{"formula": "La3Si deposited on HfO2", "xc": "DFT (r2SCAN)", "remark": "a learned potential made the glass; this method failed a lab check: effective work function on HfO₂", "effective work function (EWF) [eV]": 3.242}
{"formula": "largely disordered SrZr on amorphous Al2O3 with 2 O/nm² between them", "xc": "DFT (r2SCAN)", "remark": "a learned potential made the glass", "work function of the separated electrode [eV]": 2.755, "unrelaxed work of adhesion [J/m²]": 3.523}
{"formula": "O substituting for As at the Pd(001)/GaAs(001) interface", "case": "areal density 1.56 × 10¹⁴ cm⁻²", "xc": "hybrid DFT (HSE06)", "remark": "an idealized interface; the same calculation in r2SCAN failed its lab check on Si and Ge", "Schottky barrier height for electrons, φ_Bn [eV]": 0.50, "Φ_Bp [eV]": 0.85}
{"formula": "Pca21 HfO2(100) on Pnma NiSi(001)", "xc": "r²SCAN+rVV10", "remark": "an idealized interface; this method failed its lab check", "inverse interface capacitance (electronic response only) [m²/F]": 0.4, "clamped-ion equivalent oxide thickness change ΔEOT [angstrom]": 0.1}
{"formula": "GaN/Ta0.5Ti0.5O1.64N0.41 interface", "xc": "DFT (r2SCAN)", "remark": "a learned potential made the glass", "density of the dielectric [g/cc]": 5.967, "high-frequency dielectric constant of the insulator": 5.340}
{"formula": "monoclinic MoTe2(001)/Na2HgO2(001) contact", "xc": "r²SCAN+rVV10 with HSE06 band edges", "remark": "this method failed a lab check: a barrier's change between two metals on one substrate", "φ_Bn [eV]": 1.99, "φ_Bp [eV]": 0.80}
{"formula": "4H-SiC/P2Zn2O7 interface", "xc": "DFT (r2SCAN)", "remark": "a learned potential made the glass", "density of the dielectric [g/cc]": 3.118, "high-frequency dielectric constant of the insulator": 2.405}
{"formula": "CuAu(101)/Ta2O5(110) (B-type pentoxide structure) interface", "xc": "r²SCAN+rVV10", "interface spacing [angstrom]": 2.18}
{"formula": "Mo(110) deposited on HfW2(110)", "xc": "r²SCAN+rVV10", "W_sep [J/m²]": 5.29, "shortest interatomic distance across the interface [angstrom]": 2.64, "contact potential [eV]": 0.57}
{"formula": "IrNi deposited on HfSiO4", "xc": "DFT (r2SCAN)", "remark": "a learned potential made the glass; this method failed a lab check: effective work function on HfO₂", "effective work function (EWF) [eV]": 4.916}
{"formula": "monolayer h-BN/Mg(0001)", "xc": "r²SCAN+rVV10 with HSE06 band edges", "φ_Bn [eV]": 2.476, "φ_Bp [eV]": 3.145}
{"formula": "Mo5Si3(101) deposited on Ti2AlC(0001)", "xc": "r²SCAN+rVV10", "W_sep [J/m²]": 4.57, "shortest interatomic distance across the interface [angstrom]": 2.41, "contact potential [eV]": -0.11}
{"formula": "CrIr deposited on Al2O3", "xc": "DFT (r2SCAN)", "remark": "a learned potential made the glass; this method failed a lab check: effective work function on HfO₂", "effective work function (EWF) [eV]": 4.489}
{"formula": "Li(110) deposited on Zn2SnO4(010) [spinel (110)]", "xc": "r²SCAN+rVV10", "shortest interatomic distance across the interface [angstrom]": 1.84, "potential step due to the interface dipole [eV]": -0.83}
{"formula": "crystalline WAlC2 deposited on Al2O3, with 2 interfacial O atoms per nm²", "xc": "r²SCAN with HSE06 band edges", "remark": "a learned potential made the glass; doubtful", "φ_Bp [eV]": 4.308}
{"formula": "VPt2/AlN(0001)", "xc": "DFT (r2SCAN)", "interfacial energy per unit area (γ_int) [J/m²]": 2.06}
{"formula": "Ce(001) on TaSi2(10−11) (C40 structure)", "xc": "r²SCAN+rVV10", "remark": "this method failed its lab check", "W_sep [J/m²]": 2.90, "work of adhesion (limited to the metal's work of cohesion) [J/m²]": 2.90, "wetting angle [°]": 10}
{"formula": "KTa0.25Nb0.75O3/LaGaO3 interface on a (001) KTa0.25Nb0.75O3 substrate", "xc": "a dielectric-dependent hybrid with spin–orbit coupling", "valence band step from the second layer to the first layer [eV]": 0.114, "calculated band gap of the first layer [eV]": 3.019, "calculated band gap of the second layer [eV]": 5.449}
{"formula": "Rh2Sb on Ge(111)", "xc": "DFT (r2SCAN)", "interfacial energy per unit area (γ_int) [J/m²]": 0.00}
{"formula": "amorphous Al1O1.09N0.27 on monolayer WS2", "xc": "dielectric-dependent PBE0", "remark": "a learned potential made the glass; this method failed its lab check", "calculated insulator band gap [eV]": 5.928}
{"formula": "Rh2Ge/AlP(110)", "xc": "DFT (r2SCAN)", "interfacial energy per unit area (γ_int) [J/m²]": 0.44}
{"formula": "Au(111)/B-ended HfB2(0001) (aluminium diboride structure) interface", "xc": "r²SCAN+rVV10", "W_sep [J/m²]": 2.73, "work of adhesion (limited to the metal's work of cohesion) [J/m²]": 2.45, "wetting angle [°]": 0, "interface spacing [angstrom]": 2.15}
{"formula": "Al0.375Ga0.625N/In0.125Al0.875N interface on a (10−10) GaN substrate", "xc": "HSE06 with spin–orbit coupling", "remark": "this method failed a lab check: barrier for holes", "valence band step from the second layer to the first layer [eV]": 0.168}
{"formula": "Hf5Si3/Si(110), with segregated Pt", "xc": "r²SCAN with HSE06 band edges", "remark": "this method failed its lab check", "φ_Bn [eV]": 0.78, "φ_Bp [eV]": 0.33}